{"formula": "Si₂CN₄", "sg": "Aea2, No. 41", "case": "Coᵢ center", "xc": "DD-RSH-CAM", "shortest Co–N bond length, q = +2 [Å]": 2.11, "shortest Co–N bond length, q = +1 [Å]": 2.20, "shortest Co–C bond length, q = -1 [Å]": 1.86, "shortest Co–C bond length, q = -2 [Å]": 1.97}